## Ba3AuZn (P21/m)
r2SCAN results
distance between nearest zinc atoms: 2.51 Å
Ba–Au nearest-neighbor distance: 3.36 Å
Ba–Zn nearest-neighbor distance: 3.44 Å

## Mn5SnO12 (C2/m)
r²SCAN+U+rVV10 results
Curie-Weiss temperature θ_CW: 157 K